Computed values

| crystal | space group | functional | result |
|---|---|---|---|
| C13H10BrNO | P-1 | r2SCAN+rVV10 | calculated smallest direct band-gap energy Eg,dir 3.25 eV |
| tetragonal Y2ScMg3 | P4/mmm, #123 | r²SCAN | reflectivity (450 nm) 57 %; reflectivity (550 nm) 54 %; reflectivity (633 nm) 54 %; reflectivity (650 nm) 54 % |